Computed values

[ωB97M-V/SMD//B3LYP-D4] Si–N bond-breaking reaction between H2SO4 and Si(OH)3-NHSiH3 (silicon nitride in the cluster approximation) under aqueous conditions, 3 further explicit waters, etchant at 1 mol/L, its parts already together, associative path (remark: this method missed its lab check): Gibbs energy of the reactant complex relative to the separated reactants (25 °C) = 7.0 kJ/mol, Gibbs energy of the first transition state relative to the separated reactants (Si-O forms, 25 °C) = 29.0 kJ/mol, Gibbs energy of the intermediate relative to the separated reactants (adduct, 25 °C) = 1.8 kJ/mol, Gibbs energy of the second transition state relative to the separated reactants (Si-N breaks, 25 °C) = 19.1 kJ/mol, Gibbs energy of the product complex relative to the separated reactants (25 °C) = -42.7 kJ/mol
[r2SCAN-D4/SMD//B3LYP-D4] the aqueous cleavage of the Si-O bond of Si(OH)3-OSiH3 (a cluster model of SiO2) by acid hydrolysis with H3O⁺, no further explicit waters, etchant at 1 mol/L, associative path (remark: this method missed its lab check; with so few waters the separated reactants lie too high, so the etchant seems too reactive): Gibbs energy of the reactant complex relative to the separated reactants (25 °C) = -2.0 kJ/mol, Gibbs energy of the first transition state relative to the separated reactants (Si-O forms, 25 °C) = 79.7 kJ/mol, Gibbs energy of the intermediate relative to the separated reactants (adduct, 25 °C) = 53.1 kJ/mol, Gibbs energy of the second transition state relative to the separated reactants (Si-O breaks, 25 °C) = 62.6 kJ/mol, Gibbs energy of the product complex relative to the separated reactants (25 °C) = 27.8 kJ/mol
[LC-ωPBE-D3(BJ)/SMD//B3LYP-D4] the aqueous cleavage of the Si-N bond of Si(NH2)3-N(SiH3)2 (a cluster model of silicon nitride) by HO2⁻ (keeping its O-O bond), 3 further explicit waters, etchant at 1 mol/L, associative path (remark: this method missed its lab check): Gibbs energy of the reactant complex relative to the separated reactants (25 °C) = 19.5 kJ/mol, Gibbs energy of the first transition state relative to the separated reactants (Si-O forms, 25 °C) = 42.7 kJ/mol, Gibbs energy of the intermediate relative to the separated reactants (adduct, 25 °C) = 37.1 kJ/mol, Gibbs energy of the second transition state relative to the separated reactants (Si-N breaks and H transfer, 25 °C) = 78.2 kJ/mol, Gibbs energy of the product complex relative to the separated reactants (25 °C) = -14.3 kJ/mol
[PBE0-D3(BJ)/SMD//B3LYP-D4] aqueous cleavage of the Si-O bond of Si(OH)3-OH by HF with HCl, 3 further explicit waters, etchant at 1 mol/L, its parts already together, associative path (remark: this method missed its lab check): Gibbs energy of the reactant complex relative to the separated reactants (25 °C) = 5.7 kJ/mol, Gibbs energy of the first transition state relative to the separated reactants (Si-F forms and H transfer, 25 °C) = 59.4 kJ/mol, Gibbs energy of the first intermediate relative to the separated reactants (adduct, 25 °C) = 32.8 kJ/mol, Gibbs energy of the second transition state relative to the separated reactants (2 H transfers, 25 °C) = 39.3 kJ/mol, Gibbs energy of the second intermediate relative to the separated reactants (adduct, 25 °C) = 20.9 kJ/mol, Gibbs energy of the third intermediate relative to the separated reactants (adduct, 25 °C) = 17.6 kJ/mol
[r2SCAN-D4/SMD//B3LYP-D4] aqueous cleavage of the In-O bond of In(OH)2(H2O)-OSn(OH)3 (a cluster model of an oxide of In, Ga, Zn or Sn, such as IGZO or ITO) by acid hydrolysis with H3O⁺, 3 further explicit waters, etchant at 1 mol/L, hydrolysis (remark: this method missed its lab check; includes the metal's uptake of water; the metal may hold too few waters; forms with a further bridge, which can be much lower, were left out): Gibbs energy of the reactant complex relative to the separated reactants (25 °C) = -121.1 kJ/mol, Gibbs energy of the transition state relative to the separated reactants (In-O breaks, 25 °C) = -75.1 kJ/mol, Gibbs energy of the product complex relative to the separated reactants (25 °C) = -84.1 kJ/mol
[r2SCAN-D4/SMD//B3LYP-D4] the aqueous cleavage of the Si-N bond of Si(NH2)2F-NHSiH3 (a cluster model of silicon nitride) by NH3, 3 further explicit waters, etchant at 1 mol/L, associative path (remark: this method missed its lab check): Gibbs energy of the reactant complex relative to the separated reactants (25 °C) = 22.6 kJ/mol, Gibbs energy of the first intermediate relative to the separated reactants (adduct, 25 °C) = 17.3 kJ/mol, Gibbs energy of the second transition state relative to the separated reactants (H transfer, 25 °C) = 14.6 kJ/mol, Gibbs energy of the second intermediate relative to the separated reactants (adduct, 25 °C) = -24.3 kJ/mol, Gibbs energy of the third transition state relative to the separated reactants (Si-N forms, 25 °C) = 43.1 kJ/mol, Gibbs energy of the third intermediate relative to the separated reactants (adduct, 25 °C) = 25.9 kJ/mol
[PBE0-D3(BJ)/SMD//B3LYP-D4] F⁻ attack on Si(OH)3-H in water with cleavage of the Si–H bond, 3 further explicit waters, etchant at 1 mol/L, associative path (remark: this method missed its lab check): Gibbs energy of the reactant complex relative to the separated reactants (25 °C) = 3.8 kJ/mol, Gibbs energy of the first transition state relative to the separated reactants (Si-F forms, 25 °C) = 40.3 kJ/mol, Gibbs energy of the first intermediate relative to the separated reactants (adduct, 25 °C) = 31.8 kJ/mol, Gibbs energy of the second transition state relative to the separated reactants (Si-H breaks, 25 °C) = 66.4 kJ/mol, Gibbs energy of the second intermediate relative to the separated reactants (with the bond broken and a new group on the center, 25 °C) = 40.4 kJ/mol, Gibbs energy of the product complex relative to the separated reactants (25 °C) = -55.0 kJ/mol
[ωB97M-V/SMD//B3LYP-D4] the aqueous cleavage of the Ge-Te bond of GeH2(OH)-TeGeH3 (a cluster model of GeTe) by H3PO4, 3 further explicit waters, etchant at 1 mol/L, direct path with no adduct (remark: this method missed its lab check): Gibbs energy of the reactant complex relative to the separated reactants (25 °C) = 18.2 kJ/mol, Gibbs energy of the product complex relative to the separated reactants (25 °C) = 59.0 kJ/mol
[r2SCAN-D4/SMD//B3LYP-D4] aqueous cleavage of the Si-H bond of Si(OSiH3)3-H (a cluster model of silicon's native oxide) by water (helped by HF), 3 further explicit waters, etchant at 1 mol/L, associative path (remark: this method missed its lab check): Gibbs energy of the reactant complex relative to the separated reactants (25 °C) = 31.7 kJ/mol, Gibbs energy of the first transition state relative to the separated reactants (Si-O forms and 2 H transfers, 25 °C) = 86.2 kJ/mol, Gibbs energy of the intermediate relative to the separated reactants (adduct, 25 °C) = 77.9 kJ/mol, Gibbs energy of the second transition state relative to the separated reactants (Si-H breaks and 2 H transfers, 25 °C) = 95.0 kJ/mol, Gibbs energy of the product complex relative to the separated reactants (25 °C) = -61.5 kJ/mol
[ωB97M-V/C-PCM//B3LYP-D4] aqueous cleavage of the B-O bond of B(OH)2-OPO(OH)2 (a cluster model of borophosphosilicate glass) by HF, 3 further explicit waters, etchant at 1 mol/L, associative path (remark: this method missed its lab check): Gibbs energy of the reactant complex relative to the separated reactants (25 °C) = -4.8 kJ/mol, Gibbs energy of the first transition state relative to the separated reactants (B-F forms and H transfer, 25 °C) = 34.1 kJ/mol, Gibbs energy of the intermediate relative to the separated reactants (adduct, 25 °C) = -9.6 kJ/mol, Gibbs energy of the second transition state relative to the separated reactants (B-O breaks, 25 °C) = -0.4 kJ/mol, Gibbs energy of the product complex relative to the separated reactants (25 °C) = -12.4 kJ/mol
[DLPNO-CCSD(T)/CBS//B3LYP-D4 plus ωB97M-V/SMD solvation] nucleophilic cleavage by F⁻ of the Si–N bond in the Si(NHSiH3)2(NH2)-NH2 cluster model of Si3N4 in aqueous media, 3 further explicit waters, etchant at 1 mol/L, associative path (remark: this method missed its lab check): Gibbs energy of the reactant complex relative to the separated reactants (25 °C) = 29.1 kJ/mol, Gibbs energy of the first transition state relative to the separated reactants (Si-F forms, 25 °C) = 61.3 kJ/mol, Gibbs energy of the first intermediate relative to the separated reactants (adduct, 25 °C) = 47.5 kJ/mol, Gibbs energy of the second intermediate relative to the separated reactants (adduct, 25 °C) = 37.1 kJ/mol, Gibbs energy of the third transition state relative to the separated reactants (Si-N breaks, 25 °C) = 65.6 kJ/mol, Gibbs energy of the product complex relative to the separated reactants (25 °C) = -0.1 kJ/mol
[ωB97M-V/SMD//B3LYP-D4] the aqueous cleavage of the Si-O bond of Si(OSiH3)(OH)2-OSiH3 (a cluster model of SiO2) by NH2OH (by its O), 3 further explicit waters, etchant at 1 mol/L, associative path (remark: this method missed its lab check): Gibbs energy of the reactant complex relative to the separated reactants (25 °C) = 24.6 kJ/mol, Gibbs energy of the first transition state relative to the separated reactants (Si-O forms, 25 °C) = 45.1 kJ/mol, Gibbs energy of the intermediate relative to the separated reactants (adduct, 25 °C) = 37.1 kJ/mol, Gibbs energy of the second transition state relative to the separated reactants (Si-O breaks, 25 °C) = 92.6 kJ/mol, Gibbs energy of the product complex relative to the separated reactants (25 °C) = 43.0 kJ/mol
[ωB97M-V/C-PCM//B3LYP-D4] the aqueous cleavage of the Si-O bond of SiF3-OSi(NH2)3 (a cluster model of silicon oxynitride) by HF with H3O⁺, 3 further explicit waters, etchant at 1 mol/L, its parts already together, associative path (remark: this method missed its lab check): Gibbs energy of the reactant complex relative to the separated reactants (25 °C) = -30.8 kJ/mol, Gibbs energy of the first transition state relative to the separated reactants (Si-F forms and H transfer, 25 °C) = -14.3 kJ/mol, Gibbs energy of the first intermediate relative to the separated reactants (adduct, 25 °C) = -66.4 kJ/mol, Gibbs energy of the second transition state relative to the separated reactants (Si-O forms, 25 °C) = -44.4 kJ/mol, Gibbs energy of the second intermediate relative to the separated reactants (adduct, 25 °C) = -75.3 kJ/mol, Gibbs energy of the third intermediate relative to the separated reactants (adduct, 25 °C) = -37.8 kJ/mol
[ωB97M-V/SMD//B3LYP-D4] Si–N bond scission by N(CH3)4⁺/OH⁻ in water for the Si(NH2)3-N(SiH3)2 cluster model of silicon nitride, 3 further explicit waters, etchant at 1 mol/L, its parts already together, associative path (remark: this method missed its lab check): Gibbs energy of the reactant complex relative to the separated reactants (25 °C) = 20.9 kJ/mol, Gibbs energy of the first transition state relative to the separated reactants (Si-O forms, 25 °C) = 52.0 kJ/mol, Gibbs energy of the intermediate relative to the separated reactants (adduct, 25 °C) = 34.5 kJ/mol, Gibbs energy of the second transition state relative to the separated reactants (Si-N breaks and H transfer, 25 °C) = 57.0 kJ/mol, Gibbs energy of the product complex relative to the separated reactants (25 °C) = -25.6 kJ/mol
[ωB97M-V/C-PCM//B3LYP-D4] aqueous Si(OH)2F-CH2SiH3 + HF2⁻ reaction (Si-C bond broken, SiC or SiCO cluster model), 3 further explicit waters, etchant at 1 mol/L, associative path (remark: this method missed its lab check): Gibbs energy of the reactant complex relative to the separated reactants (25 °C) = 12.2 kJ/mol, Gibbs energy of the first transition state relative to the separated reactants (Si-F forms and H transfer, 25 °C) = 70.4 kJ/mol, Gibbs energy of the intermediate relative to the separated reactants (adduct, 25 °C) = 29.2 kJ/mol, Gibbs energy of the second transition state relative to the separated reactants (Si-C breaks and H transfer, 25 °C) = 144.7 kJ/mol, Gibbs energy of the product complex relative to the separated reactants (25 °C) = -89.4 kJ/mol
[PBE0-D3(BJ)/SMD//B3LYP-D4] aqueous cleavage of the Si-F bond of Si(OSiH3)3-F (a cluster model of fluorinated SiO2) by water, 3 further explicit waters, in pure water, associative path (remark: this method missed its lab check): Gibbs energy of the reactant complex relative to the separated reactants (25 °C) = 23.2 kJ/mol, Gibbs energy of the first transition state relative to the separated reactants (Si-O forms, 25 °C) = 50.9 kJ/mol, Gibbs energy of the first intermediate relative to the separated reactants (adduct, 25 °C) = 45.2 kJ/mol, Gibbs energy of the second transition state relative to the separated reactants (3 H transfers, 25 °C) = 57.0 kJ/mol, Gibbs energy of the second intermediate relative to the separated reactants (adduct, 25 °C) = 50.8 kJ/mol, Gibbs energy of the third intermediate relative to the separated reactants (adduct, 25 °C) = 59.3 kJ/mol